DFT results

Calculations on CoFe2Ni3 [C2, No. 5] with PET-OMat-S (machine-learned potential) yield a G_H of 77.74 GPa and a modulus of elasticity (Hill average) of 204.7 GPa.